[PBEsol] AuGa2 [Cmce, orthorhombic]: density of states within about 0.4 eV of the Fermi energy = 0.320 states/eV per atom
[LDA] Rh2Cu3Pt3 [C222, orthorhombic]: density of states within about 0.2 eV of the Fermi energy = 1.259 states/eV per atom
[HSE06] Sn3P4 [P-43m, cubic]: m_e* = 0.33 m_0
[PET-OMAD-S (machine-learned potential)] Ru3Ir [P3m1], -2.4% biaxial strain in the (0001) plane: total energy per atom referenced to zero strain = 35.41 meV per atom, mean in-plane normal stress in the tension-positive convention = -18.67 GPa